bare W(110) against amorphous Si$_3$N$_4$ having 4.3 NH$_2$ and 4.3 NH sites per nm², initial uptake of HfCl4 after the inhibitor tris(dimethylamino)(methyl)silane (100 Pa; a layer with a one-molecule gap in each cell wherever it stays), precursor partial pressure 10 Pa by transition-state theory on rev-vdW-DF2//r2SCAN+rVV10 (no better than guessing on published processes) (remark: this method missed its lab check on sticking probabilities; first steps on ideal surfaces, not a film's selectivity; one patch of a glass that a learned potential made; the slab has a lower form; this approach missed its lab check on selectivity; uptake on Si3N4 may be too high; uptake on W(110) may be too high) → log10[uptake rate on W(110) / uptake rate on Si$_3$N$_4$] at 150 °C 0.0, log10[uptake rate on W(110) / uptake rate on Si$_3$N$_4$] at 250 °C 0.0, log10[uptake rate on W(110) / uptake rate on Si$_3$N$_4$] at 350 °C 0.0